{"compound": "3-atom Pd cluster supported on α-cristobalite SiO2(101) with a single-silanol density of 4.9 nm⁻²", "method": "r²SCAN+rVV10", "remark": "this method missed its lab check; reactions weren't searched for, so a lower one may exist", "relative energy of the surface-bond-cleaving geometry versus the lowest-lying intact geometry [eV]": -0.51}
{"compound": "5-atom Mo cluster on θ-TaN(0001) terminated by one monolayer of NH in the next N positions", "method": "PBEsol", "remark": "an idealized termination; the same calculation in r2SCAN+rVV10 missed its lab check; reactions weren't searched for, so a lower one may exist", "relative energy of the surface-bond-cleaving geometry versus the lowest-lying intact geometry [eV]": -2.43}
{"compound": "3-atom Pt cluster on CH3-terminated Si(111), with one CH3 per top-layer Si atom", "method": "r²SCAN+rVV10", "remark": "this method missed its lab check; reactions weren't searched for, so a lower one may exist", "relative energy of the surface-bond-cleaving geometry versus the lowest-lying intact geometry [eV]": -3.10}
{"compound": "Mo_4 cluster on TiN(111) with NH at 100% of the next-layer N sites", "method": "r²SCAN+rVV10", "remark": "an idealized termination; this method missed its lab check; reactions weren't searched for, so a lower one may exist", "relative energy of the surface-bond-cleaving geometry versus the lowest-lying intact geometry [eV]": -1.66}